Computed values

adsorbate-free Ge(100) with buckled Ge-Ge dimers in a p(2×2) arrangement, Cl atom (in BCl2; bonded to B; one of 2 alike) of reacted BCl3 (split into BCl2 (on Ge) and Cl (on Ge)), θ = 0.78 nm⁻² by r2SCAN ΔSCF on r2SCAN+rVV10 geometries (remark: not checked against measurements; other products may be lower; less sure, as electrons probably drifted into a level that the hole pulls down) => core-level Cl 2p3/2 binding-energy shift (relative to Cl bonded to B in gaseous BCl3) -2.12 eV, final-state (screening) part of the Cl 2p3/2 shift (relative to Cl bonded to B in gaseous BCl3) -2.05 eV
single Ag atom adsorbed on Pt(111), prior to any reaction with the substrate by RPBE (remark: the same calculation in r2SCAN+rVV10 missed its lab check) => binding energy against the free atom (positive if bound) 2.11 eV
the aqueous cleavage of the Si-Sn bond of SiH2(OH)-SnH3 (a cluster model of SiGeSn) by HF, 3 further explicit waters, etchant at 1 mol/L, associative path by ωB97M-V/C-PCM//B3LYP-D4 (remark: this method missed its lab check) => Gibbs energy of the reactant complex relative to the separated reactants (25 °C) 25.7 kJ/mol, Gibbs energy of the first intermediate relative to the separated reactants (adduct, 25 °C) 67.8 kJ/mol, Gibbs energy of the second intermediate relative to the separated reactants (adduct, 25 °C) 10.5 kJ/mol, Gibbs energy of the third transition state relative to the separated reactants (Si-Sn breaks and H transfer, 25 °C) 43.5 kJ/mol, Gibbs energy of the third intermediate relative to the separated reactants (with the bond broken and a new group on the center, 25 °C) 26.8 kJ/mol, Gibbs energy of the fourth transition state relative to the separated reactants (H transfer, 25 °C) 26.7 kJ/mol
Cu at the Σ13 (314̄0)[0001] STGB in hcp Ru, Ru substitutional site, 0.9 Å off the boundary plane, 1 solute/0.83 nm² by r²SCAN (remark: this method missed its lab check) => segregation energy from a substitutional site in bulk Ru (negative if bound) -0.56 eV
gas-phase reaction RuH2(PF3)4 → RuH2(PF3)3 + PF3 by PBE0-D3(BJ) (remark: the same calculation in ωB97M-V missed its lab check) => reaction enthalpy at 298 K 189.7 kJ/mol, reaction entropy at 298 K and 1 bar 176 J/(mol K)
W(110) with a (2×1) overlayer of 0.5 ML O in threefold hollow sites, reaction aniline → NHPh* + H* (by N-H scission, on the surface's metal atoms), 1.13 nm² supercell, gas pressure 10 Pa by transition-state theory on optB88-vdW//r2SCAN+rVV10 (remark: r2SCAN+rVV10 missed its lab check on sticking probabilities; with estimated vibrations) => Arrhenius activation energy of the reaction from the adsorbed state (250 °C) 1.01 eV, log10 of the rate constant of the reaction from the adsorbed state in s⁻¹ (250 °C) 3.0, log10 of the reverse rate constant in s⁻¹ (250 °C) -0.9, log10 of the reaction probability per collision (250 °C) -3.6
InGaZnO4 in P2/m, N on O's site, Ga and Zn ordered in rows, charge +4, C1 symmetry, local vibrational mode: the 3rd highest of 3 found about its light atoms, mostly of atoms other than the defect's N by PBEsol at r2SCAN's lattice (remark: its lab check passed, but had no case like this; further local modes may be missing) => harmonic wavenumber 740 cm-1
loss of one I atom from adsorbed Al(CH₃)₃I to the Mo(110) surface, leaving Al(CH₃)₃* and I* by harmonic transition-state theory on optB88-vdW//rev-vdW-DF2 (remark: the same calculation in rev-vdW-DF2 missed its lab check on barriers; an adsorbate has partly split; a pose with a barely broken bond is lower; further bonds break past the saddle) => log10 of the forward rate constant in s⁻¹ (200 °C) 12.3, log10 of the forward rate constant in s⁻¹ (300 °C) 12.4, log10 of the forward rate constant in s⁻¹ (400 °C) 12.5